compound & symmetry & theory & atomic volume [A^3/atom] \\
\hline
Ru3Ge2 & P-6m2 & r2SCAN+rVV10 & 15 \\